β-Si3N4, C-vacancy pair (CN–VN), charge -1, spin 1/2, on the N site with 3 Si at a mean 1.73 Å and the N site with 3 Si at a mean 1.74 Å, about Cs symmetry, nucleus: N with 3 Si at 1.72 to 1.75 Å, 1.75 Å from the atom with the most spin, mean of 2 alike
functional: HSE06
a_iso(¹⁴N): 13.2 MHz
b(¹⁴N) in A∥ = a + 2b: 1.88 MHz
quadrupolar coupling constant CQ for nitrogen-14: -2.44 MHz
ηQ: 0.11
spin density integrated over the atom's Voronoi cell: 0.037 electrons
s-orbital spin population in the atom's PAW sphere: 0.004 electrons

wurtzite GaN (P63mc), interstitial Ni, charge +2, spin 1, about C3v symmetry, nucleus: N with 4 Ga at 1.99 to 2.01 Å and 1 Ni at 2.32 Å, 2.32 Å from the atom with the most spin, mean of 3 alike
functional: HSE06
a_iso(¹⁴N): 8.84 MHz
b(¹⁴N) in A∥ = a + 2b: 2.10 MHz
quadrupolar coupling constant CQ for nitrogen-14: -0.81 MHz
ηQ: 0.40
spin density integrated over the atom's Voronoi cell: 0.067 electrons
s-orbital spin population in the atom's PAW sphere: 0.007 electrons

sinoite (Si2N2O), oxygen divacancy (VO–VO), charge +1, spin 1/2, about Cs symmetry, nucleus: N with 3 Si at 1.69 to 1.78 Å, 1.69 Å from the atom with the most spin, mean of 2 alike
functional: DD-PBE0 on HSE06 geometries
remark: this charge is never the stable one
a_iso(¹⁴N): 13.3 MHz
b(¹⁴N) in A∥ = a + 2b: 3.12 MHz
quadrupolar coupling constant CQ for nitrogen-14: -2.22 MHz
spin density integrated over the atom's Voronoi cell: 0.059 electrons

AlN, N-on-Al antisite (NAl), charge +3, spin 1/2, about Cs symmetry, nucleus: N with 4 Al at 1.86 to 1.91 Å, 2.9 Å from the atom with the most spin, mean of 2 alike
functional: DD-PBE0 on HSE06 geometries
a_iso(¹⁴N): 3.52 MHz
b(¹⁴N) in A∥ = a + 2b: 2.29 MHz
quadrupolar coupling constant CQ for nitrogen-14: -0.07 MHz
spin density integrated over the atom's Voronoi cell: 0.039 electrons